awaruite (Ni3Fe), (111) surface, 4.1 Å thick; vdW-DF-cx; work function φ 4.96 eV
δ-MoN [P63mc], neutral O interstitial, 32-atom cell, N-rich; PBE (remark: doubtful: it includes the strain energy of another functional's geometry); formation energy 5.40 eV